Computed values

Task: estimate the r2SCAN on r2SCAN+rVV10 geometries result for a Ge atom (in Cl2Ge; bonded to 2 Cl, and to Ge of the surface) of reacted GeCl4 (split into Cl2Ge (on Ge) and 2 × Cl (on Ge)) on bare Ge(100), with buckled dimers (p(2×2)) (coverage 0.78 per nm²) (remark: other products may be lower).
Answer: ground-state partial charge on Ge from Bader analysis 0.77 e